Computed values

compound & system & method & remark & electronic free energy relative to AbA BaB stacking with 3×10¹³ electrons per cm² [meV per unit cell] \\
\hline
an antiparallel bilayer of WS2 on MoS2 midway between AbA BaB and AbA CbC stacking & sites lettered from the bottom, anions in capitals, strained to a common lattice, doped by two symmetric gates, carriers at 300 K, atoms held fixed & rev-vdW-DF2 with spin-orbit coupling & not checked against measurements & 21.99 \\
60°-aligned WSe$_{2}$ (bottom)/MoSe$_{2}$ (top) heterobilayer with stacking order AbA-CbC & notation starts at the bottom, capitals mark anions, common in-plane lattice imposed, charge added by symmetric dual gating, carriers thermalized at 300 K, structure kept fixed & LDA & not checked against measurements & 37.25 \\